Simulation summary

Crystal; System; Theory; Remark; In 3d core-level shift relative to the same atom in the defect-free structure [eV]; In 3d chemical shift due to initial-state effects, relative to the same atom in the defect-free system [eV]; ΔE_B^final(In 3d), screening term only, vs. the same atom without the defect [eV]
amorphous HfO2 on amorphous In2O3; "In atom (bonded to 4 O at 2.06 to 2.17 Å; 2.6 Å from the defect's centre; 3.0 Å into the amorphous In2O3 from the interface) at an O vacancy with 2 N in place of 2 O beside it (charge +2; 0.6 Å into the amorphous In2O3 from the interface) in a stack"; PBEsol ΔSCF on HSE06 geometries; "atoms' shifts narrowly missed their lab check; one small model of the interface; includes a wider rearrangement of the stack"; 0.70; 0.75; -0.05